Computed values

alpha-Al2O3, Cu_i-Mg_Al, charge -1, spin 1/2, about C3 symmetry, nucleus: Cu with 2 Al at 2.12 to 2.35 Å and 6 O at 2.14 to 2.18 Å, part of the defect, 2.12 Å from the atom with the most spin by DD-PBE0 on HSE06 geometries (remark: not checked against measurements; this charge is never the stable one) => copper-63 quadrupolar coupling constant -4.16 MHz
periclase (MgO), Cu_Mg defect, charge +1, spin 1, about Oh symmetry, nucleus: Cu with 6 O at 2.03 Å, part of the defect and with the most spin by PBEsol on HSE06 geometries (remark: not checked against measurements) => copper-63 quadrupolar coupling constant 0.00 MHz